Q: What does r2SCAN give for La2Pd3Ge2 in C2/m?
A: The partial DOS of La 5d states at EF per eV and La atom is 0.57, the partial DOS of La 4f states at EF per eV and La atom is 0.067, the partial DOS of Pd 4d states at EF per eV and Pd atom is 0.17, the partial DOS of Ge 4s states at EF per eV and Ge atom is 0.025 and the partial DOS of Ge 4p states at EF per eV and Ge atom is 0.41.

Task: estimate the r²SCAN+rVV10 result for Rb2CeThS4 in P2/m.
Answer: partial DOS of Ce 5d states at EF per eV and Ce atom 0.98, partial DOS of Ce 4f states at EF per eV and Ce atom 1.39, partial DOS of Th 6d states at EF per eV and Th atom 1.42, partial DOS of Th 5f states at EF per eV and Th atom 0.36 and partial DOS of S 3p states at EF per eV and S atom 0.080

Task: estimate the r²SCAN+rVV10 result for CuZnCr4Te8 in F-43m.
Answer: partial DOS of Cu 3d states at EF per eV and Cu atom 0.19, partial DOS of Zn 3d states at EF per eV and Zn atom 0.009, partial DOS of Cr 3d states at EF per eV and Cr atom 0.11, partial DOS of Te 5s states at EF per eV and Te atom 0.003 and partial DOS of Te 5p states at EF per eV and Te atom 0.32

Task: estimate the r2SCAN result for HfZrTiNi3PdAs4 in Pm.
Answer: partial DOS of Hf 5d states at EF per eV and Hf atom 0.14, partial DOS of Zr 4d states at EF per eV and Zr atom 0.18, partial DOS of Ti 3d states at EF per eV and Ti atom 0.30, partial DOS of Ni 3d states at EF per eV and Ni atom 0.14, partial DOS of Pd 4d states at EF per eV and Pd atom 0.054 and partial DOS of As 4s states at EF per eV and As atom 0.004